Calculated properties

SrHgO2, (11-20)-cut slab, ~12 Å thick, outermost Hg replaced by Cd by DFT-PBEsol -> average nearest-neighbor distance 2.080 Å, thickness between the outermost atoms 9.384 Å, substituent–host NN distance in the slab 1.949 Å
LaZn2In in Pmma, #51 by DFT-HSE06 (remark: doubtful: it includes the strain energy of another functional's geometry) -> E_f -0.44 eV/atom